DFT results

Formula, Space group, Case, Functional, Result
trigonal Al3P2As, P3m1, "(0001) biaxial strain, ε = -0.8%", MACE-MPA-0 (machine-learned potential), "energy relative to the unstrained cell 1.612 meV/atom; mean in-plane stress, positive in tension -1.514 GPa"
B2 CoAl, Pm-3m, -, DFT-PBE, density of states within about 0.2 eV of the Fermi level 0.440 states/eV per atom; mean Fermi velocity 3.130 10⁵ m/s; energy relative to the Pmm2 structure -315.6 meV/atom